Simulation summary

Calculations on copper chromium selenide (CuCr5Se8) (F-43m) with PBEsol yield a volume of 19.7 A^3/atom.